Calculated properties

Within r2SCAN+rVV10, a gain peak (mostly the symmetric C-H stretch of CH3 bonded to Hf) in the infrared difference spectrum (after less before, reacting groups only, field normal to the surface, 20 cm-1 line width) of the step O-H* + Hf(MeCp)2Me(OMe) → O-Hf(MeCp)2Me* + MeOH on Q³ α-cristobalite SiO2(101) surface (4.9 SiOH nm⁻²) (computational cell 1.6 nm² in area) (remark: not checked against measurements; the product may have lower forms) is found to have an infrared intensity per cell of a single line as high as the gain peak of 3.8 km/mol.